{"formula": "Tc₃Ba₄O₁₀", "sg": "I4/mmm", "xc": "r2SCAN meta-GGA", "ΔE_f [eV/atom]": -2.48}